Computed values

Crystal  Space group  Theory  Result  experimental value
Ni6Sn2BiSb  Pmm2, No. 25  DFT (PBEsol)  mean density of states in a window of roughly ±0.4 eV centred on EF 0.517 states/eV per atom  -
Co  Fm-3m  DFT (PBE)  magnetization M 1.61 Bohr magnetons per atom  saturation moment per atom 1.7 μB (close-packed cubic)